Calculated properties

| formula | space group | functional | remark | ΔHf [eV per atom] | lab value |
|---|---|---|---|---|---|
| WS3 | P4/nmm | PET-MAD-S 1.6 (machine-learned potential) | - | -0.15 | - |
| VTiCN | R3m | PET-OMat-S (machine-learned potential) | - | -1.05 | - |
| Cu4InBi | P-6m2 | GGA-PBEsol | - | 0.24 | - |
| Mo2WS9 | P-3m1 | revPBE | doubtful: it includes the strain energy of another functional's geometry | 0.03 | - |
| Co3Pd | P-6m2 | WC | doubtful: it includes the strain energy of another functional's geometry | 0.11 | - |
| MgYAuIn | F-43m | PW91 | doubtful: it includes the strain energy of another functional's geometry | -0.61 | - |
| breithauptite (NiSb) | P6_3/mmc | MACE-MPA-0 (machine-learned potential) | - | -0.28 | formation enthalpy = -65.3 kJ/mol |
| Pd3AgCu2Sn2 | Pm | GGA-PBE | - | -0.25 | - |
| BiSb3Se3Te3 | R3m | optB88-vdW | doubtful: it includes the strain energy of another functional's geometry | -0.24 | - |
| ThGa2C | R-3m | r2SCAN+SOC | - | 0.03 | - |
| TaPt3S6Te2 | P-6m2 | PBE+D3(BJ) | - | -0.24 | - |
| Y3GaN4 | R-3m | GGA-PBEsol | - | -1.39 | - |
| ordered Hf0.25Ti0.25Zr0.5O2 | C222 | GGA-PBE | - | -3.34 | - |
| Pt3Se2Te4 | Cm | LDA | doubtful: it includes the strain energy of another functional's geometry | -0.40 | - |
| Sn3Pb5Se7Te | Pm | rev-vdW-DF2 | - | -0.50 | - |
| gamma-Ge3N4 | Fd-3m | GGA-PBEsol | - | -0.14 | Ge3N4 (phase not stated): formation enthalpy = -15.1 kcal/mol (298 K) |